DFT results

Compound; Case; Functional; θ_max(C–Cr–N) [degrees]
gaseous Cr(CO)4(N2)⁻; doublet, anion of: tetracarbonyl(dinitrogen)chromium; ωB97X-D3(BJ); 163